DFT results

1. ScZrGe4 (space group F-43m): r²SCAN formation energy from the elements 0.0 eV/atom
2. Ti-Mn-Ir-Ni compound TiMnIrNi (space group Pmmm, #47): r2SCAN-L (remark: not the ground state; doubtful: it includes the strain energy of another functional's geometry) formation energy from the elements -0.5 eV/atom
3. NbMoGe2 (niobium molybdenum germanide) (space group P3m1, #156): r²SCAN formation energy from the elements -0.1 eV/atom
4. NaLi2I3Br6 (space group C2/m): AM05 formation energy from the elements -1.0 eV/atom
5. RbLiZn3O4 (space group Cm): PBEsol formation energy from the elements -1.5 eV/atom
6. ScAg2Si2 (scandium silver silicide) (space group I4/mmm, #139): HSE06 formation energy from the elements -0.2 eV/atom
7. Y3Pt2Ga (space group P4/mmm): PBEsol formation energy from the elements -1.0 eV/atom
8. RbOsF6 (rubidium osmium fluoride) (space group R-3m, #166): r²SCAN formation energy from the elements -2.4 eV/atom
9. Zn-Ti-Rh compound Zn3TiRh4 (space group P4/mmm, #123): vdW-DF (remark: doubtful: it includes the strain energy of another functional's geometry) formation energy from the elements -0.6 eV/atom
10. V4CN (space group P-3m1, #164): SevenNet-l3i5 (machine-learned potential) formation energy from the elements -0.7 eV/atom
11. HgSnSeTe (space group P3m1, #156): r²SCAN formation energy from the elements -0.1 eV/atom
12. Sb6S3Se2Te4 (space group Cm, #8): r2SCAN+D3(BJ) formation energy from the elements -0.2 eV/atom
13. Pd-In-Cu compound Pd3InCu2 (space group P-3m1, #164): HSE06 formation energy from the elements -0.2 eV/atom
14. BaPbGa2Al2Se8 (space group P422, #89): rVV10 (remark: doubtful: it includes the strain energy of another functional's geometry) formation energy from the elements -0.9 eV/atom
15. CdAs2PbO6 (space group R3): r2SCAN+rVV10 formation energy from the elements -1.2 eV/atom
16. Sr4Au2N (strontium gold nitride) (space group I4/mmm, #139): PET-OMat-S (machine-learned potential) formation energy from the elements -0.6 eV/atom
17. Pb2SnGeAs4 (space group I-4, #82): HSE06 formation energy from the elements 0.1 eV/atom
18. CsRb2InBrCl3 (space group Pm, #6): r²SCAN formation energy from the elements -1.9 eV/atom
19. Ti3Al5 (space group Cmmm): GAM formation energy from the elements -0.4 eV/atom
20. AlGa3N2AsSb (space group Pmm2, #25): r²SCAN formation energy from the elements -0.1 eV/atom
21. Ti3ZnGa3Ge2 (titanium zinc gallium germanide) (space group P-62m, #189): r²SCAN formation energy from the elements -0.3 eV/atom
22. Li6Br2I3Cl (space group P1, #1): PET-OMat-S+D3(BJ) (machine-learned potential) formation energy from the elements -1.7 eV/atom
23. Ag2In2Sb (silver indium antimonide) (space group P-3m1, #164): PBEsol formation energy from the elements 0.1 eV/atom
24. Zr2SnS5Te (space group P1, #1): rVV10 formation energy from the elements -1.1 eV/atom